| Crystal | Symmetry | Case | Functional | Remark | Result |
|---|---|---|---|---|---|
| amorphous Ga-Zn oxide (Ga:Zn = 2:1) | - | O atom (bonded to 1 Ga and 2 Zn; 3.92 Å from the defect) at interstitial H (charge +1; as a hydroxyl; nearest metals Ga at 2.4 Å, Zn at 2.5 Å, Zn at 2.6 Å, Ga at 2.8 Å and Ga at 3.1 Å) | r²SCAN | not checked against measurements; a learned potential made the glass; without the cell's charged background, about 0.2 eV higher per unit of positive charge; with the core hole its sign may differ | initial-state O 1s core-level binding energy shift relative to the O average in the defect-free film -0.09 eV; defect-induced initial-state shift in the O 1s binding energy of the same atom 0.25 eV |
| gas-phase silylation MoO2(acac)2 + SiH2Cl2 → MoO2(SiHCl2)(acac) + Hacac | - | Hacac: acetylacetone (enol), acac: acetylacetonate | ωB97X-D3(BJ) | a species has a lower, rearranged form | length of the newly formed Mo–Si bond in the first product 2.53 Å; MBO of the newly formed Mo–Si bond in product 1 0.89; Mo Hirshfeld charge (first product) 0.81 e |
| In-Ga-Zn oxide (amorphous, 2:1:3 metal atomic ratio) | - | In atom (bonded to 5 O at 2.06 to 2.28 Å), quenched structure 5, no defects | r2SCAN with semicore states | such values missed their lab check, which had only other elements; a learned potential made the glass | quadrupole coupling constant C_Q of ¹¹⁵In -202 MHz |
| amorphous In-Zn oxide (In:Zn = 2:1) | - | In atom (bonded to 6 O; 2.44 Å from the defect) at interstitial H (charge -1; as a hydroxyl; nearest metals In at 2.4 Å, In at 2.5 Å, In at 2.6 Å, Zn at 2.6 Å and In at 2.9 Å) | HSE06 on r2SCAN geometries | such values missed their lab check, which had only other elements; a learned potential made the glass; the structure isn't a minimum in HSE06; it may ionize in a larger cell; metals trap two of the electrons, and in HSE06 such forms are almost never as stable as charge +1; includes a lasting rearrangement of the glass | quadrupole coupling constant C_Q of ¹¹⁵In -94 MHz |
| V_O near the SiO2/relaxed Si0.25Ge0.75(001) interface | - | 1.4 Å into the amorphous SiO2 from interface 1, total charge 0, reaction: Si-Si + H2 → Si-H + H-Si | RPBE + transition-state theory with a kT/h prefactor | one path at one site in one model; the products have a lower arrangement; not checked against measurements | log10 of the backward rate constant in s⁻¹, including ZPE correction, at 125 °C -7.8; log10 of the backward rate constant in s⁻¹, including ZPE correction, at 400 °C 0.9 |
| the reaction CH3NH2* → CH3* + NH2* on Si/Ti-terminated Ti5Si3(0001) | - | - | harmonic transition-state theory on optB88-vdW//rev-vdW-DF2 | the same calculation in rev-vdW-DF2 missed its lab check on barriers; the program warned about an electronic state | log10 of the forward rate constant in s⁻¹ at 200 °C 0.9; log10 of the forward rate constant in s⁻¹ at 300 °C 2.9; log10 of the forward rate constant in s⁻¹ at 400 °C 4.4; log10 of the reverse rate constant in s⁻¹ at 300 °C, per site at unit coverages -14.3; log10 of the reactive uptake coefficient per gas-surface collision at T = 300 °C -1.6 |
| an O vacancy with added H near the interface of amorphous Al2O3 on amorphous InGa3Zn2O8 | - | 1.2 Å into the amorphous Al2O3 from interface 1 | TASK | one site in one model; one charge is only metastable; the defect moves or rebonds away from this site; the same calculation in HSE06 missed its lab check | thermodynamic transition level ε(+1/0) relative to the valence band maximum of amorphous InGa3Zn2O8 4.15 eV; thermodynamic transition level ε(+1/-1) relative to the valence band maximum of amorphous InGa3Zn2O8 3.50 eV |
| Rh-Al compound RhAl | Pm-3m, cubic | Ir diffusing by the vacancy mechanism, starting from Ir_Al + V_Al, lowest-energy pair with Ir moved to the Rh site | r²SCAN | - | net Bader charge of the Ir atom in the transition state -0.68 e; magnetic moment of Ir at the transition state 0 μ_B; V_rel (saddle point) 4.0 Å3; d_min(Ir-Rh) at the TS 2.62 Å; d_min(Ir-Al) at the TS 2.69 Å |
| SiH3(NiPr2) adsorbed on bare Pd(111) | - | coverage 0.95 per nm², intact | vdW-DF2 | the same calculation in r2SCAN+rVV10 missed its lab check; at best metastable, as a reacted form is lower in r2SCAN+rVV10 | E_slab+ads − E_slab − E_ads,free -0.69 eV |
| wurtzite GaN | P63mc, hexagonal | F–Mg complex (FN–MgGa), charge 0, spin 1/2, about C1 symmetry, nucleus: Ga with 3 N at 1.95 to 1.96 Å, with the most spin | HSE06 | this charge is never the stable one | nuclear quadrupole coupling constant (NQCC) of gallium-69 24.0 MHz; quadrupolar asymmetry parameter ηQ 0.09; site spin magnetisation (Voronoi-cell integration) 0.396 electrons; s-orbital spin population in the atom's PAW sphere 0.106 electrons; Np↑ − Np↓ in the atom's PAW sphere 0.145 electrons; d contribution to the site's PAW-sphere spin magnetisation 0.004 electrons |
| Zn(C2H5)2 on the Rh(111) surface at a hexafluoroacetylacetonate precoverage of 1.3 nm⁻² | - | 1.57 nm² cell, hfac: hexafluoroacetylacetonate | rev-vdW-DF2 | an adsorbed state may be short-lived; it may split as it lands | Bader charge on the adsorbate (net) 0.32 e; ΔWF on adsorption -0.54 eV; harmonic ν_max of the adsorbate 3035 1/cm |
| ordered ZnSe0.25S0.75 | P-43m, cubic | vanadium replacing Zn, alloy with an ordered atomic arrangement | r2SCAN with HSE06 band edges | such peaks were too low in GaN; this method missed its lab check on levels | peak emission energy Eem for hole capture at charge 0 (if radiative) 1.30 eV |